formula; symmetry; expt.; method; remark; formation energy [eV/atom]
Mo6S8Sb; R-3; -; PBE; -; -0.72
YAlBN3; P3m1; -; MACE-MPA-0 (machine-learned potential); -; -0.74
CoCuO4; Amm2; -; LDA; -; -0.79
NbN; Fm-3m; NbN (hexagonal): formation enthalpy = -55.9 kcal/mol (298 K); PBE; -; -1.03
InN4Zr3; Pm-3m; -; PBE; doubtful: it includes the strain energy of another functional's geometry; -1.11
MgZnAl4O8; F-43m; -; PBEsol; -; -2.92
O4SnTi; P-4m2; -; r2SCAN; doubtful: it includes the strain energy of another functional's geometry; -2.48
InN2Sc; R-3m; -; PBE; doubtful: it includes the strain energy of another functional's geometry; -0.75
Fe2Ni5Pt3; P4/mmm; -; PBEsol; doubtful: it includes the strain energy of another functional's geometry; 0.00
LiNbO3-type ZnTiO3; R3c; ZnTiO3 (R-3): formation enthalpy = -309.1 kcal/mol (298 K); LDA; doubtful: it includes the strain energy of another functional's geometry; -2.69
BiMgReSb; I4/mmm; -; PBE; doubtful: it includes the strain energy of another functional's geometry; 0.43
CTiW; R3m; -; vdW-DF; doubtful: it includes the strain energy of another functional's geometry; -0.42
MoRe2Te8W; Pm; -; rev-vdW-DF2; doubtful: it includes the strain energy of another functional's geometry; -0.05
NbSe4W; P-6m2; -; rVV10; -; -0.62
Ni3PtSn4; R3m; -; LDA; -; -0.23
PtCuAl2; P4mm; -; r2SCAN; -; -0.39